First-principles data

* monoclinic hafnia in P21/c, nearest-neighbor La_Hf–La_Hf pair, charge -1, spin 1/2, about C1 symmetry, nucleus: O with 3 Hf at 2.06 to 2.13 Å, 2.51 Å from the atom with the most spin: PBEsol on HSE06 geometries (remark: this charge is never the stable one) ¹⁷O A_iso -12.5 MHz, anisotropic part b of the ¹⁷O hyperfine interaction (A∥ = a_iso + 2b) -17.1 MHz, atomic spin population (Voronoi partitioning) 0.109 electrons
* corundum (aluminum oxide), nearest-neighbor Ge_Al–F_O pair, charge +1, spin 1/2, about C1 symmetry, nucleus: O with 1 Ge at 1.88 Å and 3 Al at 1.89 to 2.05 Å, 1.88 Å from the atom with the most spin: HSE06 (remark: this charge is never the stable one) ¹⁷O A_iso -8.49 MHz, anisotropic part b of the ¹⁷O hyperfine interaction (A∥ = a_iso + 2b) -3.41 MHz, atomic spin population (Voronoi partitioning) 0.016 electrons, s-projected spin magnetization within the atom's PAW sphere 0.001 electrons, spin-up minus spin-down p occupation in the atom's PAW sphere 0.013 electrons
* monoclinic zirconium dioxide in P21/c, nearest-neighbor F_i–Ga_Zr pair, charge -1, spin 1/2, about C1 symmetry, nucleus: O with 1 O at 2.07 Å and 3 Zr at 2.22 to 2.27 Å, part of the defect and with the most spin: r²SCAN on HSE06 geometries (remark: this charge is never the stable one; in a test radical the isotropic part was over 25% off the all-electron value) ¹⁷O A_iso -88.4 MHz, anisotropic part b of the ¹⁷O hyperfine interaction (A∥ = a_iso + 2b) -95.3 MHz
* ordered Hf0.5Zr0.5O2 in Pc, nearest-neighbor Ta_Hf–Ga_Hf pair, polar orthorhombic phase, Hf and Zr in alternate (001) planes, charge -1, spin 1/2, about C1 symmetry, nucleus: O with 1 Ga at 2.06 Å, 2 Zr at 2.16 to 2.29 Å and 1 Ta at 2.25 Å, 2.25 Å from the atom with the most spin: HSE06 ¹⁷O A_iso -0.06 MHz, anisotropic part b of the ¹⁷O hyperfine interaction (A∥ = a_iso + 2b) -3.88 MHz, ¹⁷O quadrupole coupling constant -2.16 MHz, η_EFG 0.09, atomic spin population (Voronoi partitioning) 0.036 electrons, spin-up minus spin-down p occupation in the atom's PAW sphere 0.009 electrons